Task: estimate the r2SCAN+rVV10 with HSE06 band edges result for a N_O center in scandium oxide chloride (Pmmn, no. 59) (under the most favorable growth conditions for the defect).
Answer: energy of formation for net charge +2 with the electron chemical potential at the VBM 0.01 eV

Task: estimate the r2SCAN with HSE06 band edges result for a Bi_Lu center in LuBiO3 (Pnma, no. 62) (under the most favorable growth conditions for the defect) (remark: further charges may be stable).
Answer: energy of formation for net charge +1 with the electron chemical potential at the VBM -0.28 eV and energy of formation for net charge 0 with the electron chemical potential at the VBM 0.42 eV

Q: What does r2SCAN with HSE06 band edges give for a Cl_O center in Ca4Nb2O9 (P21/c, no. 14) (at (0.17, 0.17, 0.55), Wyckoff 4e, for the growth condition that minimizes the defect's E_f) (remark: further charges may be stable)?
A: The energy of formation for net charge +1 with the electron chemical potential at the VBM is -2.34 eV and the energy of formation for net charge 0 with the electron chemical potential at the VBM is 2.05 eV.

Task: estimate the r2SCAN with HSE06 band edges result for a F_i center in Rb2ThF6 (P-62m, no. 189) (under the most favorable growth conditions for the defect).
Answer: energy of formation for net charge +1 with the electron chemical potential at the VBM 0.44 eV

Q: What does r2SCAN with HSE06 band edges give for a Cl_O center in alpha-plumbic oxide (in equilibrium with the host's decomposition products) (remark: further charges may be stable)?
A: The energy of formation for net charge +1 with the electron chemical potential at the VBM is 0.23 eV.

Task: estimate the r2SCAN with HSE06 band edges result for a Cl_O center in ordered W0.5Mo0.5O3 (Amm2, no. 38) (at (0.5, 0.24, 0.34), Wyckoff 4e, for the growth condition that minimizes the defect's E_f) (remark: further charges may be stable).
Answer: energy of formation for net charge +1 with the electron chemical potential at the VBM -0.96 eV

Q: What does r2SCAN with HSE06 band edges give for La on Ba's site in BaMoO3(SeO3) (P21/c) (in the growth that favours it most) (remark: further charges may be stable)?
A: The energy of formation for net charge +1 with the electron chemical potential at the VBM is -1.27 eV and the energy of formation for net charge 0 with the electron chemical potential at the VBM is 2.06 eV.

Q: What does r2SCAN with HSE06 band edges give for a C_O center in zinc monoxide (P63mc, no. 186) (2b site at fractional coordinates 1/3, 2/3, 0.96, optimal growth conditions for forming this defect)?
A: The energy of formation for net charge +4 with the electron chemical potential at the VBM is -0.41 eV and the energy of formation for net charge +3 with the electron chemical potential at the VBM is 0.38 eV.

Q: What does r2SCAN with HSE06 band edges give for a Cr_Zn center in IGZO (R3m, no. 160) (under the most favorable growth conditions for the defect)?
A: The energy of formation for net charge +3 with the electron chemical potential at the VBM is -4.79 eV, the energy of formation for net charge +2 with the electron chemical potential at the VBM is -4.07 eV and the energy of formation for net charge +1 with the electron chemical potential at the VBM is -1.76 eV.

Q: What does r2SCAN with HSE06 band edges give for a Ni_Mg center in AgMgVO4 (Pnma, no. 62) (in equilibrium with the host's decomposition products)?
A: The energy of formation for net charge 0 with the electron chemical potential at the VBM is 0.18 eV.

Q: What does r2SCAN with HSE06 band edges give for La on Ba's site in orthorhombic BaF2 (Pnma) (in the growth that favours it most) (remark: further charges may be stable)?
A: The energy of formation for net charge +1 with the electron chemical potential at the VBM is -6.90 eV.

Q: What does r2SCAN with HSE06 band edges give for a substitutional vanadium impurity at the magnesium site in barium magnesium carbonate (R-3c, no. 167) (under the most favorable growth conditions for the defect)?
A: The energy of formation for net charge -3 with the electron chemical potential at the VBM is 18.65 eV.